First-principles data

compound & symmetry & case & functional & remark & result & observed \\
\hline
monoclinic Rb$_2$CaSn$_2$Se$_4$ & C2/m & - & SG4 & doubtful & hole mass (harmonic mean over directions) 0.520 m_e & - \\
BaS & Pm-3m & at 1.5 GPa & LDA & - & mean electron mass 0.34 m_e & - \\
tetragonal ReNi$_4$ & I4/m & - & SevenNet-0 (machine-learned potential) & without LO-TO splitting & top optical phonon 237 cm-1 & - \\
1T-phase tungsten diselenide & - & - & RPA@r²SCAN & - & energy of formation -0.34 eV/atom & WSe2 (P63/mmc): formation enthalpy = -185.5 kJ/mol (powder, 298.15 K, fluorine combustion calorimetry) \\
trigonal PbMg$_2$Cl$_6$ & P$\bar{3}$1m & - & PBEsol & - & lowest optical phonon at the zone centre (negative if imaginary) 47.12 cm⁻¹ & - \\
tetragonal Ga$_5$PSb$_4$ & I$\bar{4}$ & 3 GPa & PBEsol & - & elastic constant C33 104.5 GPa; elastic constant C44 46.31 GPa; Poisson's ratio (Hill average) 0.282; longitudinal speed of sound in a polycrystal 4.578 km/s; transverse speed of sound in a polycrystal 2.521 km/s; elastic Debye temperature 284.7 K & - \\
tetragonal KLiSn$_4$Cl$_{10}$ & I422 & - & SevenNet-l3i5 (machine-learned potential) & - & volume 28.2 Å³/atom & - \\
triclinic C$_9$H$_8$INO$_2$S & P$\bar{1}$ & - & r²SCAN+D3(BJ) & without LO-TO splitting & top optical phonon 3139 cm-1 & - \\
TaIr3 & Pmmn & - & r2SCAN & - & transverse speed of sound in a polycrystal 3.012 km/s; elastic Debye temperature 404.9 K & - \\
ZrNbPd12Sb2 & I4/mmm & -0.8% uniaxial strain along [100] & r2SCAN & - & volume 15.9 Å³/atom & - \\
tetragonal dicalcium manganate (Ca$_2$MnO$_4$) & I4/mmm & - & r²SCAN+SOC & not the ground state & net moment 0.43 μB/atom & - \\
tetragonal Hf$_4$MoN$_4$ & I4/m & - & PET-MAD-S 1.6 (machine-learned potential) & - & energy of formation -1.59 eV/atom & - \\
rhombohedral In$_6$WO$_{12}$ & R$\bar{3}$ & +2.4% biaxial strain in (10$\bar{1}$0), no Poisson relaxation & MS1 & - & computed band gap 2.02 eV & - \\
Hf2Ir2Co2InSn & P-4m2 & - & r2SCAN & - & computed band gap 0.00 eV & - \\
tetragonal Pt$_4$Ag$_2$InGa & P4/mmm & -2% (001) biaxial strain & PBEsol & - & density of states within about 0.4 eV of the Fermi level 0.291 states/eV per atom; energy relative to the unstrained cell 7.395 meV/atom; mean in-plane stress, positive in tension -3.569 GPa & - \\
tetragonal CrW$_2$CN$_2$ & I4/mmm & - & PBEsol & - & volume 9.6 Å³/atom & - \\